Calculated properties

formula & symmetry & case & theory & a-axis length [Å] & cell length c [Å] & mass per unit volume [g cm⁻³] & ⟨d$_{NN}$⟩ [Å] & distance from aluminum to the closest atom in its first coordination shell [Å] & first-shell Al bond distance (max.) [Å] \\
\hline
InGa$_2$Al$_2$P$_5$ & #119 & (001)-plane biaxial strain: -1.5% & PBEsol & 3.855 & 28.14 & 3.678 & 2.371 & 2.363 & 2.365 \\